DFT results

Ag9 Au2 Sb1 (space group C2/m, No. 12), (001) surface plane / GGA-PBEsol / WF 4.74 eV
Ba1 La3 Sb2 (space group P4/nmm, No. 129), (001) surface plane / GGA-PBE / WF 1.82 eV
ditantalum boride (space group Cmcm, No. 63), (001) surface plane / r²SCAN / WF 3.70 eV
Ca2 Rh1 Si2 (space group C2/m, No. 12), (20-1) surface plane / r²SCAN / WF 2.32 eV
B2 TiZn (space group Pm-3m, No. 221), (211) surface plane / r2SCAN+rVV10 / WF 4.02 eV
Co1 Mo1 P1 (space group Pnma, No. 62), (012) surface plane / r²SCAN / WF 4.33 eV
C3 Nb2 Pb2 Zr2 (space group P-3m1, No. 164), (0001) surface plane / r2SCAN+rVV10 / WF 4.72 eV
Al2 Li1 Pt1 (space group Fm-3m, No. 225), (110) surface plane / GGA-PBE / WF 3.82 eV
Ba1 Pd2 (space group P6/mmm, No. 191), (11-21) surface plane / GGA-PBE / WF 2.33 eV
marcasite-type osmium diphosphide, (101) surface plane / r²SCAN / WF 5.06 eV
rock-salt vanadium nitride (space group Fm-3m, No. 225), (100) surface plane / r2SCAN+rVV10 / WF 3.64 eV; vs experimental value: VN (Fm-3m): work function = 3.56 eV
NaCl-type vanadium monohydride, (210) surface plane / r2SCAN+rVV10 / WF 3.79 eV
Ba2 O6 Rh1 Ta1 (space group P4/mmm, No. 123), (110) surface plane / r²SCAN / WF 4.55 eV
ditungsten carbide (space group Pbcn, No. 60), (111) surface plane / r²SCAN / WF 4.17 eV; vs experimental value: W2C (phase not stated): work function = 3.8 eV
hcp Sc (space group P63/mmc), (11-20) surface / GGA-PBE / WF 3.13 eV; vs experimental value: Sc (hcp, P63/mmc): work function = 3.5 eV
Ac4 As1 K1 Te4 (space group R-3m, No. 166), (0001) surface plane / r²SCAN / WF 0.88 eV